DFT results

TS2 for aqueous cleavage of the Ge-Ge bond of Ge(GeH3)(OH)2-GeH3 (germanium cluster model) by HF2⁻, 6 further explicit waters, etchant at 1 mol/L, associative path; at this point: Ge-Ge breaks by ωB97M-V/SMD//B3LYP-D4 => Ge-Ge Wiberg bond order (bond to the leaving group) 0.10, intrinsic atomic orbital charge on the central Ge 1.36 e, intrinsic atomic orbital charge on the leaving Ge -0.34 e
first transition state in the aqueous cleavage of the Ge-Ge bond of Ge(GeH3)3-GeH3 (a cluster model of germanium) by water (helped by H3PO4), 3 further explicit waters, etchant at 1 mol/L, direct path with no adduct; at this point: Ge-O forms and Ge-Ge breaks by ωB97M-V/SMD//B3LYP-D4 => Ge-Ge Wiberg bond order (bond to the leaving group) 0.07, intrinsic atomic orbital charge on the central Ge 0.35 e, intrinsic atomic orbital charge on the leaving Ge -0.38 e, Ge-O Wiberg bond order (forming bond) 0.52